Simulation summary

According to DFT-r2SCAN, a silicon–oxygen divacancy in low quartz (SiO2) (total magnetization (μB): 0 for q = 0, 1 for q = -1, metastable minimum for q = -1) (remark: a lower electronic state was found; one vibration describes it poorly; such values missed their lab check) has a Huang Rhys factor (charge 0, from the geometry of charge -1) of 62, an effective phonon energy (charge 0, along the 0/-1 configuration coordinate) of 34 meV, a Huang Rhys factor (charge -1, from the geometry of charge 0) of 260 and an effective phonon energy (charge -1, along the 0/-1 configuration coordinate) of 15 meV.